r²SCAN predicts that triclinic Ru3Ir2Cu2Al3 [No. 2] has a density of states within about 0.4 eV of the Fermi energy of 0.848 states/eV per atom.
r2SCAN+D3(BJ)-ATM+SOC predicts that an Al dopant on a Si site (9-fold site) in orthorhombic Zr5Si3 [No. 69] (on 1 of 12 sublattice sites) has a density of states within about 0.4 eV of the Fermi energy of 0.888 states/eV per atom.